| crystal | system | functional | remark | surface reaction barrier from the adsorbed reactant, E_act [eV] | saddle-point energy relative to the separated reactants [eV] | E_b,rev referenced to the adsorbed products [eV] | max(E_j − E_i) over all states i and later states j of the reaction path, including the desorbed state [eV] |
|---|---|---|---|---|---|---|---|
| SiO2(101) surface (α-cristobalite) bearing 4.9 OH/nm² as single silanols | reaction O-Cu(dmap)* + H2 → O-CuH* + Hdmap (co-reactant's ligand exchange; following O-H* + Cu(dmap)2 → O-Cu(dmap)* + Hdmap; the grafted Cu is bonded to one O and one OH of the surface; dmap = 1-dimethylamino-2-propoxo), 1.63 nm² cell | r2SCAN+rVV10 | this method missed its lab check on barriers; the reference surface relaxed to a lower form | 1.20 | 1.14 | 0.75 | 2.06 |